TASK on r2SCAN geometries predicts that β-Ga2O3 (C2/m) with Ta on 2.5% of the Ga sites (9.5×10²⁰ cm⁻³) (periodic array of neutral dopants, site beside 6 O, at the undoped r2SCAN lattice, no spin-orbit coupling) (remark: not checked against measurements) has a mean energy of the second-lowest majority-spin Ta d level in the conduction band (above the valence band edge) of 5.20 eV, a bottom of the second-lowest majority-spin Ta d level in the conduction band (above the valence band edge) of 5.18 eV, a top of the second-lowest majority-spin Ta d level in the conduction band (above the valence band edge) of 5.21 eV, a filling of the second-lowest majority-spin Ta d level in the conduction band of 0.0 % and a share on Ta of the second-lowest majority-spin Ta d level in the conduction band of 77 %.

LAK on r2SCAN geometries predicts that InGaZnO4 in the R3m structure with 25% Ta occupancy of the Ga positions (dopant density 3.1×10²¹ cm⁻³) (non-SOC calculation, crystal with distinct Ga and Zn layers, ordered array of charge-neutral dopants, undoped lattice constants from r2SCAN) (remark: not checked against measurements; dopant states pin the Fermi level, so the carrier count is an estimate) has a mean energy of the second-lowest majority-spin Ta d level in the conduction band (above the valence band edge) of 5.01 eV, a bottom of the second-lowest majority-spin Ta d level in the conduction band (above the valence band edge) of 4.35 eV, a top of the second-lowest majority-spin Ta d level in the conduction band (above the valence band edge) of 5.41 eV, a filling of the second-lowest majority-spin Ta d level in the conduction band of 0.0 % and a share on Ta of the second-lowest majority-spin Ta d level in the conduction band of 56 %.